Computed values

B2GP-PLYP-D3(BJ)//ωB97X-D3(BJ) gives the gas-phase dissociation SnMe3(NiPr2) → SnMe3 + NiPr2 (remark: not checked against measurements) a BDE at 0 K of 2.72 eV.
r2SCAN-D4//ωB97X-D3(BJ) predicts that the gas-phase dissociation Ti(NMe2)3(OSiH3) → Ti(NMe2)2(OSiH3) + NMe2 (remark: not checked against measurements) has a BDE at 0 K of 3.32 eV.
B2GP-PLYP-D3(BJ)//ωB97X-D3(BJ) gives the gas-phase dissociation Pt(MeCp)Me2(NH2) → Pt(MeCp)Me2 + NH2 (remark: not checked against measurements) a BDE at 0 K of 2.19 eV.
PBE0-D3(BJ)//ωB97X-D3(BJ) predicts that the removal of NiPr₂ from gaseous TaF₄(NiPr₂) to leave TaF₄ (remark: not checked against measurements) has a BDE at 0 K of 3.69 eV.
CCSD(T)//ωB97X-D3(BJ) gives the gas-phase dissociation InMe2(NEtMe) → InMe(NEtMe) + CH3 (remark: not checked against measurements) a BDE at 0 K of 2.73 eV.
r2SCAN-D4//ωB97X-D3(BJ) gives the gas-phase dissociation V(NHMe)4 → V(NHMe)3 + NHMe (remark: not checked against measurements) a BDE at 0 K of 3.24 eV.
ωB97M-V//ωB97X-D3(BJ) predicts that the gas-phase dissociation Sn(OH)(iPr-amd) → Sn(iPr-amd) + OH (iPr-amd: N,N'-diisopropylacetamidinato) (remark: not checked against measurements) has a BDE at 0 K of 3.94 eV.
ωB97M-V//ωB97X-D3(BJ) predicts that the gas-phase dissociation CoCp(vtms) → CoCp + SiMe3(vinyl) (vtms: vinyltrimethylsilane) (remark: not checked against measurements) has a BDE at 0 K of 1.87 eV.
ωB97M-V//ωB97X-D3(BJ) predicts that the gas-phase dissociation GeMe3(NiPr2) → GeMe3 + NiPr2 (remark: not checked against measurements) has a BDE at 0 K of 3.13 eV.
B2GP-PLYP-D3(BJ)//ωB97X-D3(BJ) predicts that gas-phase TiCl₃(hmds) → TiCl₃ + hmds (hmds: bis(trimethylsilyl)amido) (remark: not checked against measurements) has a BDE at 0 K of 4.17 eV.
CCSD(T)//ωB97X-D3(BJ) gives the gas-phase dissociation NiCl2(NCMe) → NiCl2 + MeCN (NCMe: acetonitrile) (remark: not checked against measurements) a BDE at 0 K of 0.98 eV.
CCSD(T)//ωB97X-D3(BJ) predicts that the gas-phase dissociation InMe3(NCMe) → InMe2(NCMe) + CH3 (NCMe: acetonitrile) (remark: not checked against measurements) has a BDE at 0 K of 2.83 eV.